{"formula": "rock-salt BaTe", "sg": "Fm-3m, no. 225", "case": "-1.5% biaxial strain in the (110) plane", "xc": "HSE06@PBE", "calculated electronic band gap [eV]": 2.1}